Computed values

crystal  symmetry  system  functional  substitutional energy [eV]
LiMg2Pt  R-3m  In substituting for Li, under +2% of biaxial strain in the (111) plane, 1 in 8  PBE  0.64